First-principles data

- bare Mo(110) surface, surface Mo atom (bonded to H and 10 Mo; level with the adsorbate-free surface's top heavy atom; one of 4 alike) beside reacted H2Se (split into Se (on Mo) and 2 × H (on Mo)), coverage 0.89 per nm²: RPBE ΔSCF on r2SCAN+rVV10 geometries (remark: its lab check passed, but had no case like this; other products may be lower) Mo 3d5/2 core-level binding energy (CLBE, Fermi-level reference, aligned to one measured peak) 227.73 eV, Mo 3d5/2 relative binding energy (substrate line set to zero) -0.17 eV